{"formula": "Gd5In3O", "sg": "I4/mcm", "xc": "DFT-r2SCAN", "field gradient Vzz (O) [×10²¹ V/m²]": -0.04, "field gradient's asymmetry (O)": 0.37, "quadrupole coupling size (O) [MHz]": 0.026, "highest NQR line (O) [MHz]": 0.008}
{"formula": "lead bismuth iron oxide Pb2BiFeO6", "sg": "No. 12", "xc": "r2SCAN+U", "field gradient Vzz (Pb) [×10²¹ V/m²]": -5.36, "field gradient's asymmetry (Pb)": 0.22, "field gradient Vzz (Bi) [×10²¹ V/m²]": -7.66, "field gradient's asymmetry (Bi)": 0.47, "quadrupole coupling size (Bi) [MHz]": 78.1, "highest NQR line (Bi) [MHz]": 12.8}
{"formula": "magnesium iridium silicide Mg2IrSi", "sg": "No. 194", "xc": "DFT-r2SCAN", "field gradient Vzz (Mg) [×10²¹ V/m²]": -0.26, "field gradient's asymmetry (Mg)": 0.00, "quadrupole coupling size (Mg) [MHz]": 1.25, "highest NQR line (Mg) [MHz]": 0.376, "field gradient Vzz (Si) [×10²¹ V/m²]": 7.03, "field gradient's asymmetry (Si)": 0.00}
{"formula": "intermetallic Ti5VNi4", "sg": "No. 51", "xc": "DFT-r2SCAN", "field gradient Vzz (V) [×10²¹ V/m²]": 3.14, "field gradient's asymmetry (V)": 0.83, "quadrupole coupling size (V) [MHz]": 3.95, "highest NQR line (V) [MHz]": 0.784}
{"formula": "Rb2WBr4F2", "sg": "C2/m", "xc": "r2SCAN+U+rVV10", "field gradient Vzz (Rb) [×10²¹ V/m²]": 2.43, "field gradient's asymmetry (Rb)": 0.96, "quadrupole coupling size (Rb) [MHz]": 7.83, "highest NQR line (Rb) [MHz]": 4.48, "field gradient Vzz (W) [×10²¹ V/m²]": 37.2, "field gradient's asymmetry (W)": 0.07}
{"formula": "CsBi(SO4)2", "sg": "R-3", "xc": "DFT-r2SCAN", "field gradient Vzz (Cs) [×10²¹ V/m²]": 6.25, "field gradient's asymmetry (Cs)": 0.00, "quadrupole coupling size (Cs) [MHz]": 0.518, "highest NQR line (Cs) [MHz]": 0.111, "field gradient Vzz (Bi) [×10²¹ V/m²]": -1.88, "field gradient's asymmetry (Bi)": 0.00}
{"formula": "barium lutetium platinum oxide Ba4LuPt3O12", "sg": "No. 12", "xc": "DFT-r2SCAN", "field gradient Vzz (Lu) [×10²¹ V/m²]": -2.95, "field gradient's asymmetry (Lu)": 0.20, "quadrupole coupling size (Lu) [MHz]": 249, "highest NQR line (Lu) [MHz]": 53.2}
{"formula": "Ba2VI6", "sg": "P21/c", "xc": "r2SCAN+U+rVV10", "field gradient Vzz (Ba) [×10²¹ V/m²]": -3.51, "field gradient's asymmetry (Ba)": 0.63, "quadrupole coupling size (Ba) [MHz]": 20.0, "highest NQR line (Ba) [MHz]": 10.7, "field gradient Vzz (V) [×10²¹ V/m²]": 1.26, "field gradient's asymmetry (V)": 0.96}
{"formula": "C11H15N3O2", "sg": "No. 15", "xc": "r2SCAN+rVV10", "field gradient Vzz (O) [×10²¹ V/m²]": -16.8, "field gradient's asymmetry (O)": 0.15, "quadrupole coupling size (O) [MHz]": 10.4, "highest NQR line (O) [MHz]": 3.10}
{"formula": "Hf3Fe2Pd", "sg": "P4/mmm", "xc": "DFT-r2SCAN", "field gradient Vzz (Fe) [×10²¹ V/m²]": 1.15, "field gradient's asymmetry (Fe)": 0.00, "field gradient Vzz (Pd) [×10²¹ V/m²]": -5.50, "field gradient's asymmetry (Pd)": 0.00, "quadrupole coupling size (Pd) [MHz]": 87.8, "highest NQR line (Pd) [MHz]": 26.3}
{"formula": "thallium plutonium chloride TlPu2Cl6", "sg": "No. 12", "xc": "r2SCAN+U", "field gradient Vzz (Tl) [×10²¹ V/m²]": 1.03, "field gradient's asymmetry (Tl)": 0.49}
{"formula": "lithium platinum chloride Li2PtCl6", "sg": "No. 58", "xc": "DFT-r2SCAN", "field gradient Vzz (Li) [×10²¹ V/m²]": -0.053, "field gradient's asymmetry (Li)": 0.06, "quadrupole coupling size (Li) [MHz]": 0.052, "highest NQR line (Li) [MHz]": 0.026}
{"formula": "Y6Te3Se2", "sg": "R-3m", "xc": "r2SCAN+rVV10", "field gradient Vzz (Se) [×10²¹ V/m²]": -1.44, "field gradient's asymmetry (Se)": 0.00}
{"formula": "Ca2PtZn", "sg": "P4/mmm", "xc": "DFT-r2SCAN", "field gradient Vzz (Ca) [×10²¹ V/m²]": 0.45, "field gradient's asymmetry (Ca)": 0.02, "quadrupole coupling size (Ca) [MHz]": 0.441, "highest NQR line (Ca) [MHz]": 0.095, "field gradient Vzz (Zn) [×10²¹ V/m²]": 1.57, "field gradient's asymmetry (Zn)": 0.00}
{"formula": "gallium chromium selenide GaCr2Se4", "sg": "No. 227", "xc": "DFT-r2SCAN", "field gradient Vzz (Ga) [×10²¹ V/m²]": 0.00, "field gradient Vzz (Cr) [×10²¹ V/m²]": -0.47, "field gradient's asymmetry (Cr)": 0.00, "quadrupole coupling size (Cr) [MHz]": 1.71, "highest NQR line (Cr) [MHz]": 0.856, "field gradient Vzz (Se) [×10²¹ V/m²]": 18.4}
{"formula": "intermetallic Rh4PtGa", "sg": "No. 65", "xc": "DFT-r2SCAN", "field gradient Vzz (Ga) [×10²¹ V/m²]": 1.78, "field gradient's asymmetry (Ga)": 1, "quadrupole coupling size (Ga) [MHz]": 7.38, "highest NQR line (Ga) [MHz]": 4.26}
{"formula": "Ba2AsTe5", "sg": "Cm", "xc": "r2SCAN+rVV10", "field gradient Vzz (Ba) [×10²¹ V/m²]": 1.93, "field gradient's asymmetry (Ba)": 0.42, "quadrupole coupling size (Ba) [MHz]": 11.0, "highest NQR line (Ba) [MHz]": 5.67, "field gradient Vzz (As) [×10²¹ V/m²]": 9.07, "field gradient's asymmetry (As)": 0.05}
{"formula": "Sr2SeBr2F", "sg": "No. 72", "xc": "r2SCAN+rVV10", "field gradient Vzz (Br) [×10²¹ V/m²]": -3.75, "field gradient's asymmetry (Br)": 0.71, "quadrupole coupling size (Br) [MHz]": 28.0, "highest NQR line (Br) [MHz]": 15.1, "field gradient Vzz (F) [×10²¹ V/m²]": -1.36, "field gradient's asymmetry (F)": 0.81}
{"formula": "intermetallic Ba5NiAu", "sg": "No. 15", "xc": "DFT-r2SCAN", "field gradient Vzz (Ni) [×10²¹ V/m²]": -5.83, "field gradient's asymmetry (Ni)": 0.27, "quadrupole coupling size (Ni) [MHz]": 22.8, "highest NQR line (Ni) [MHz]": 11.6}
{"formula": "potassium lead neptunium oxide K4PbNp3O12", "sg": "No. 229", "xc": "r2SCAN+U", "field gradient Vzz (K) [×10²¹ V/m²]": 1.10, "field gradient's asymmetry (K)": 0.00, "quadrupole coupling size (K) [MHz]": 1.60, "highest NQR line (K) [MHz]": 0.799, "field gradient Vzz (Pb) [×10²¹ V/m²]": 0.00}
{"formula": "SrBiO2(NO3)", "sg": "No. 8", "xc": "DFT-r2SCAN", "field gradient Vzz (Sr) [×10²¹ V/m²]": -2.75, "field gradient's asymmetry (Sr)": 0.92, "quadrupole coupling size (Sr) [MHz]": 20.3, "highest NQR line (Sr) [MHz]": 3.14, "field gradient Vzz (Bi) [×10²¹ V/m²]": -40.9, "field gradient's asymmetry (Bi)": 0.36}
{"formula": "intermetallic HfNi14Ga", "sg": "No. 123", "xc": "DFT-r2SCAN", "field gradient Vzz (Hf) [×10²¹ V/m²]": -8.28, "field gradient's asymmetry (Hf)": 0.00, "quadrupole coupling size (Hf) [MHz]": 675, "highest NQR line (Hf) [MHz]": 145, "field gradient Vzz (Ga) [×10²¹ V/m²]": 0.20, "field gradient's asymmetry (Ga)": 0.00}
{"formula": "CuFe2H2As2O10", "sg": "No. 2", "xc": "r2SCAN+U", "field gradient Vzz (H) [×10²¹ V/m²]": 3.31, "field gradient's asymmetry (H)": 0.16, "quadrupole coupling size (H) [MHz]": 0.229, "highest NQR line (H) [MHz]": 0.181, "field gradient Vzz (As) [×10²¹ V/m²]": 10.7, "field gradient's asymmetry (As)": 0.22}
{"formula": "YPt5Si2", "sg": "Immm", "xc": "DFT-r2SCAN", "field gradient Vzz (Y) [×10²¹ V/m²]": 5.86, "field gradient's asymmetry (Y)": 0.31, "field gradient Vzz (Si) [×10²¹ V/m²]": 3.71, "field gradient's asymmetry (Si)": 0.31}
{"formula": "BaSr2SnSe4", "sg": "Imma", "xc": "r2SCAN+rVV10", "field gradient Vzz (Ba) [×10²¹ V/m²]": -1.18, "field gradient's asymmetry (Ba)": 0.99, "quadrupole coupling size (Ba) [MHz]": 6.75, "highest NQR line (Ba) [MHz]": 3.89, "field gradient Vzz (Sn) [×10²¹ V/m²]": -0.44, "field gradient's asymmetry (Sn)": 0.57}
{"formula": "C22H34N2Ni2O20", "sg": "No. 2", "xc": "r2SCAN+rVV10", "field gradient Vzz (N) [×10²¹ V/m²]": -2.99, "field gradient's asymmetry (N)": 0.89, "quadrupole coupling size (N) [MHz]": 1.48, "highest NQR line (N) [MHz]": 1.44}
{"formula": "barium gallium fluoride BaGaF5", "sg": "No. 15", "xc": "DFT-r2SCAN", "field gradient Vzz (Ba) [×10²¹ V/m²]": 2.69, "field gradient's asymmetry (Ba)": 0.76, "quadrupole coupling size (Ba) [MHz]": 15.4, "highest NQR line (Ba) [MHz]": 8.39, "field gradient Vzz (Ga) [×10²¹ V/m²]": 9.50, "field gradient's asymmetry (Ga)": 0.76}
{"formula": "lanthanum iridium germanide La4Ir2Ge", "sg": "No. 122", "xc": "DFT-r2SCAN", "field gradient Vzz (La) [×10²¹ V/m²]": -6.91, "field gradient's asymmetry (La)": 0.36, "quadrupole coupling size (La) [MHz]": 34.4, "highest NQR line (La) [MHz]": 7.28, "field gradient Vzz (Ge) [×10²¹ V/m²]": 4.11, "field gradient's asymmetry (Ge)": 0.00}
{"formula": "NiRuSi2", "sg": "P21", "xc": "DFT-r2SCAN", "field gradient Vzz (Ni) [×10²¹ V/m²]": 1.96, "field gradient's asymmetry (Ni)": 0.11, "quadrupole coupling size (Ni) [MHz]": 7.66, "highest NQR line (Ni) [MHz]": 3.84, "field gradient Vzz (Ru) [×10²¹ V/m²]": -1.77, "field gradient's asymmetry (Ru)": 0.65}
{"formula": "BaEuZnS3", "sg": "Cmcm", "xc": "r2SCAN+rVV10", "field gradient Vzz (Ba) [×10²¹ V/m²]": -3.65, "field gradient's asymmetry (Ba)": 0.46, "quadrupole coupling size (Ba) [MHz]": 20.8, "highest NQR line (Ba) [MHz]": 10.8, "field gradient Vzz (Eu) [×10²¹ V/m²]": -2.72, "field gradient's asymmetry (Eu)": 0.45}
{"formula": "indium monosulfide (InS)", "sg": "No. 194", "xc": "r2SCAN+rVV10", "field gradient Vzz (In) [×10²¹ V/m²]": -11.5, "field gradient's asymmetry (In)": 0.00, "quadrupole coupling size (In) [MHz]": 214, "highest NQR line (In) [MHz]": 35.6, "field gradient Vzz (S) [×10²¹ V/m²]": -4.41, "field gradient's asymmetry (S)": 0.00}
{"formula": "BaGa2Ge2O8", "sg": "No. 15", "xc": "DFT-r2SCAN", "field gradient Vzz (Ba) [×10²¹ V/m²]": -7.34, "field gradient's asymmetry (Ba)": 0.58, "quadrupole coupling size (Ba) [MHz]": 41.9, "highest NQR line (Ba) [MHz]": 22.1}